Computed values

Calculations on the recoil ejection of TiCl3 from the surface of initially bare TiN(100), then modified (added Cl: 16.8 per nm²) (kick along the outward normal to the group TiCl3 as a whole, which has 3 Ti-Cl bonds to the surface and whose Ti lies 1.69 Å below the highest atom, 0.71 nm² cell at 0 K) with r²SCAN molecular dynamics (remark: not checked against measurements; may be off, as the trajectory didn't conserve energy well) yield an outward kinetic energy left to the TiCl3 once it has escaped (estimated after a recoil of 2.662 eV) of 0.24 eV.